DFT results

| crystal | symmetry | system | method | remark | result |
|---|---|---|---|---|---|
| AuLuSi | P-6m2, hexagonal | relaxed using the r2SCAN functional | r²SCAN | - | Sharvin conductance per unit area through the (0001) plane 0.0954 ×10¹⁵ S/m²; Sharvin conductance per unit area through the (10-10) plane 0.109 ×10¹⁵ S/m²; Sharvin conductance per unit area through the (11-20) plane 0.109 ×10¹⁵ S/m²; Sharvin conductance per unit area through the (10-11) plane 0.113 ×10¹⁵ S/m² |
| Al8Cu4Lu | I4/mmm, tetragonal | relaxed using the r2SCAN functional | LAK | - | Sharvin conductance per unit area through the (001) plane 0.466 ×10¹⁵ S/m²; Sharvin conductance per unit area through the (100) plane 0.414 ×10¹⁵ S/m²; Sharvin conductance per unit area through the (110) plane 0.438 ×10¹⁵ S/m²; Sharvin conductance per unit area through the (101) plane 0.447 ×10¹⁵ S/m²; Sharvin conductance per unit area through the (111) plane 0.439 ×10¹⁵ S/m² |
| Sr2Rh5B4 | Fmmm | r2SCAN structure, axes a < b < c | r2SCAN+SOC | - | Sharvin conductance per unit area through the (111) plane 0.395 ×10¹⁵ S/m² |
| Bi5K6Zn | Pmmn, orthorhombic | r²SCAN meta-GGA geometry, axes labelled b, c, a from longest to shortest | HSE | without dispersion, so weakly bound layers or chains may lie too far apart; its Fermi surface is small, so slight doping could change this greatly | Sharvin conductance per unit area through the (111) plane 0.0766 ×10¹⁵ S/m² |